DFT results

- Hf4Ru5Zn (P4/mmm, No. 123), under 15 GPa: r2SCAN+SOC N(E) within ~0.2 eV of E_F 0.312 states/eV per atom